Q: What does DFT-PBEsol give for neutral aluminum on the manganese site in TaVMn₂Ir₂Al₂ in P-4m2, No. 115 (pure-element reservoirs, 32-atom supercell)?
A: The formation energy is 1.08 eV.

Task: estimate the rVV10 result for a neutral Pb interstitial in PbO in I4/m (24-atom cell, Pb-rich).
Answer: formation energy 1.28 eV